Computed values

Crystal & Space group & Case & Method & Remark & Specific surface energy [J/m^2] \\
\hline
ordered Sn$_{0.25}$Ge$_{0.75}$ (102) surface & P$\bar{4}$m2 & - & r2SCAN & - & 0.94 \\
MgAl & P4/mmm & (201) surface & r2SCAN+rVV10 & - & 0.96 \\
ordered BeTe$_{0.5}$Se$_{0.5}$ (103) surface & I$\bar{4}$2d & - & r2SCAN+rVV10 & - & 0.80 \\
Sc$_7$Al$_3$ (101) surface & Immm & - & r2SCAN & - & 1.42 \\
Ba3Cu4As4 & Immm & (110) surface & r2SCAN & - & 0.52 \\
defect chalcopyrite cadmium gallium selenide (102) surface & - & - & r2SCAN+rVV10 & - & 0.63 \\
Y4GeSe3 & I4/mmm & (100) surface & r2SCAN & - & 0.65 \\
MgSi$_{23}$ (310) surface & Pm$\bar{3}$n & - & r2SCAN & perhaps lowered by a distortion & 1.13 \\
InGeTe3 & R-3 & (0001) surface & r2SCAN & - & 0.04 \\
Zr6C2N & P42/mnm & (101) surface & r2SCAN & - & 2.25 \\
Ti$_3$Co$_4$Zn (0001) surface & R$\bar{3}$m & - & r2SCAN & - & 2.46 \\
MnAu (110) surface & P4/mmm & - & r2SCAN & - & 1.17 \\
Zr$_4$AlGe$_7$ (105) surface & I$\bar{4}$m2 & - & r2SCAN & - & 1.44 \\
HgZn2Te3 & Cc & (33-1) surface & r2SCAN & - & 0.26 \\
SrGaGe (10$\bar{1}$4) surface & P6$_3$/mmc & - & r2SCAN+rVV10 & - & 0.72 \\
VReBe$_4$ (111) surface & F$\bar{4}$3m & - & r2SCAN & - & 3.01 \\
chalcopyrite MgSnAs$_2$ (001) surface & - & - & r2SCAN+rVV10 & - & 0.86 \\
In$_2$GeTe (211) surface & I$\bar{4}$2d & - & r2SCAN+rVV10 & - & 0.61 \\
BiIn2Te3 & P-3m1 & (01-11) surface & r2SCAN+rVV10 & - & 0.39 \\
NiIrSi (013) surface & Pnma & non-spin-polarized & r2SCAN & - & 2.09 \\
HgCd3Te4 & P-43m & (110) surface & r2SCAN+rVV10 & - & 0.34 \\
4H-gallium selenide (11$\bar{2}$0) surface & - & - & r2SCAN+rVV10 & - & 0.84 \\
SrAgIn$_4$ (100) surface & Cmcm & - & r2SCAN & - & 0.61 \\
RhCu2Al7 & P4/mnc & (110) surface & r2SCAN & - & 1.44 \\